Computed values

crystal & symmetry & system & functional & remark & specific surface energy [J m-2] \\
\hline
(110)-oriented Pt$_{4}$Ni$_{5}$ surface & #12 & thickness t = 6.7 Å & HSE & doubtful: it includes the strain energy of another functional's geometry & 1.7 \\